Simulation summary

crystal  symmetry  system  theory  remark  top optical phonon [cm-1]
tetragonal MgBeGe2P4  #82  biaxially strained by -2% in the (110) plane  PET-OMAD-S (machine-learned potential)  without LO-TO splitting  556
tetragonal BaCa2Zn  #123  -  DFT (PBEsol)  without LO-TO splitting  160
rhombohedral ZrOHI  #166  -  rVV10  without LO-TO splitting  1192
orthorhombic PbHgS2  #26  in the CdHgS2 lattice  r2SCAN meta-GGA  without LO-TO splitting  296